Simulation summary

At the TASK level, interstitial Ag near the interface of amorphous Al2O3 on amorphous InGa3Zn2O8 (1.5 Å into the amorphous InGa3Zn2O8 from interface 2, bonded to 4 O at charge +3, bonded to 3 O + 1 Zn at charge +1) (remark: one site in one model; the glass itself may hold the carrier; includes a wider rearrangement of the stack; the defect moves or rebonds away from this site; not converged with the cell's size) shows an E_t − E_v (+3/+2), a-InGa3Zn2O8 of 0.00 eV.